With r²SCAN, we obtain for La on an AlP(110) substrate an interface energy of -2.48 J/m².

With r²SCAN, we obtain for Zr2Cu on an AlN(10-10) substrate an interface energy of 1.41 J/m².

With r²SCAN, we obtain for Ta2C on a Cd2SeTe(001) substrate an interface energy of 0.85 J/m².

Calculations on Hf3Si2 on CdTe(001) with r²SCAN yield an interface energy of 0.67 J/m².

With r²SCAN, we obtain for ZrZn2 on a F-terminated diamond(001) substrate an interface energy of -2.39 J/m².

Calculations on Sm on an AlGaN2(0001) substrate with r²SCAN yield an interface energy of -0.87 J/m².

With r²SCAN, we obtain for Ti3Cu4 on a c-BN(001) substrate an interface energy of 2.53 J/m².

With r²SCAN, we obtain for Ca5Au3 on a CdS(10-10) substrate an interface energy of -2.27 J/m².

With r²SCAN, we obtain for PtIn2 on a SiGe(110) substrate an interface energy of 0.85 J/m².

Calculations on Hf3Si2 on a Si(111) substrate, with segregated Al with r²SCAN yield an interface energy of 0.91 J/m².

Calculations on VNi2Ga on a β-Ga2O3(001) substrate with r²SCAN yield an interface energy of 1.29 J/m².

Calculations on ZrCr2 on a 3C-SiC(110) substrate with r²SCAN yield an interface energy of 1.49 J/m².

Calculations on ZrCr2 on a GaN(000-1) substrate with r²SCAN yield an interface energy of -0.24 J/m².

With r²SCAN, we obtain for CoZn13 on a SiGe(110) substrate an interface energy of 0.75 J/m².

Calculations on Ca2N on a Cd2SeTe(001) substrate with r²SCAN yield an interface energy of -2.23 J/m².

Calculations on Gd5Si3 on Si(111), with segregated Mg with r²SCAN yield an interface energy of 0.00 J/m².

Calculations on VNi2 on CdS(000-1) with r²SCAN yield an interface energy of 0.59 J/m².

Calculations on CaGe2 on a ZnO(10-10) substrate with r²SCAN yield an interface energy of -1.65 J/m².

With r²SCAN, we obtain for CaSi on Si(001), with segregated Te an interface energy of 0.47 J/m².

Calculations on ScIr2 on O-terminated diamond(111) with r²SCAN yield an interface energy of -3.78 J/m².

Calculations on Gd on ZnTe(110) with r²SCAN yield an interface energy of -2.41 J/m².

Calculations on Au2Ga on an InAlP2(001) substrate with r²SCAN yield an interface energy of 0.44 J/m².

With r²SCAN, we obtain for Ta5Si3 on a Si(001) substrate, with segregated Al an interface energy of 1.55 J/m².

With r²SCAN, we obtain for Ca on a CdSe(10-10) substrate an interface energy of -4.46 J/m².

Calculations on Tb on ZnO(10-10) with r²SCAN yield an interface energy of -9.63 J/m².

With r²SCAN, we obtain for TiGe2 on a BAs(110) substrate an interface energy of 0.94 J/m².

With r²SCAN, we obtain for NbZn3 on a diamond(001) substrate an interface energy of 4.22 J/m².

Calculations on WGe2 on InGaP2(001) with r²SCAN yield an interface energy of 1.23 J/m².

Calculations on YGa on SiGe(001) with r²SCAN yield an interface energy of 0.03 J/m².

With r²SCAN, we obtain for Ta3Au on a GaAs(110) substrate an interface energy of 0.98 J/m².

Calculations on LaIr5 on AlGaN2(000-1) with r²SCAN yield an interface energy of 0.38 J/m².

Calculations on La5Si3 on a Si(111) substrate, with segregated As with r²SCAN yield an interface energy of -0.54 J/m².